Computed values

crystal & symmetry & method & index of refraction (n) & birefringence Δn \\
\hline
Ge$_{3}$SiS$_{8}$ & C2 & r2SCAN, of the electrons alone, at long wavelengths & 2.186 & 0.176 \\
Bi$_{2}$MoO$_{6}$ & Aea2 & HSE06, of the electrons alone, at long wavelengths & 2.282 & 0.096 \\